{"formula": "Ti(CH₃)(NH₃)Cl₃ on N/Ti-terminated TiN(100)", "xc": "optB88-vdW//rev-vdW-DF2", "remark": "the same calculation in rev-vdW-DF2 missed its lab check", "formation energy (reference states: Ti(s), CH₄(g), HCl(g), NH₃(g), H₂(g)) [eV]": -7.65}
{"formula": "Co(cyclo[CCHCHCHCH])(CO)₂ on Co(0001)", "xc": "rev-vdW-DF2", "remark": "this method missed its lab check; some starts fell apart, so it may be short-lived", "ΔEf [Co(s), CH₄(g), H₂O(g), H₂(g) reference] [eV]": 7.63}
{"formula": "Ir(hfac)(CO) adsorbed on Ir(111)", "case": "hfac: hexafluoroacetylacetonate", "xc": "r2SCAN+rVV10//rev-vdW-DF2", "remark": "the same calculation in rev-vdW-DF2 missed its lab check", "formation energy (reference states: Ir(s), CH₄(g), H₂O(g), HF(g), H₂(g)) [eV]": 11.03}
{"formula": "Al(CH₃)₂ adsorbate on a NiAl(110) slab with Al/Ni termination and 3.7 preadsorbed C5H5 per nm²", "case": "lateral cell area: 1.64 nm²", "xc": "RPBE//rev-vdW-DF2", "remark": "the same calculation in rev-vdW-DF2 missed its lab check on clean surfaces; an adsorbed state may be short-lived", "formation energy (reference species: Al(s), CH₄(g), H₂(g)) [eV]": 1.85}
{"formula": "(N₂)_i in a-InGaO (In:Ga = 1:5)", "case": "site next to a void, relaxing at q = 0 to an N₂ molecule with no N–metal bonds, Fermi level at the CBM, referenced to gas-phase N₂", "xc": "HSE06 (relaxed in HSE06)", "remark": "a learned potential made the glass; not checked against measurements; without dispersion; one site in one model", "E_form, charge state 0 [eV]": 0.87}
{"formula": "Co(CO)₂ on Si-terminated CoSi₂(111)", "xc": "rev-vdW-DF2", "remark": "this method missed its lab check", "ΔEf [Co(s), CH₄(g), H₂O(g), H₂(g) reference] [eV]": 2.12}
{"formula": "B2* on Al-terminated θ-CuAl₂(001)", "xc": "RPBE//rev-vdW-DF2", "remark": "the same calculation in rev-vdW-DF2 missed its lab check", "formation energy relative to BH₃(g) and H₂(g) [eV]": -0.69}
{"formula": "cyclo[C(CH3)CH2CH2CH2CH2] adsorbed on Si-terminated ZrSi2(021) (axes c < a < b)", "xc": "RPBE//rev-vdW-DF2", "remark": "the same calculation in rev-vdW-DF2 missed its lab check", "formation energy relative to CH₄(g) and H₂(g) [eV]": 5.57}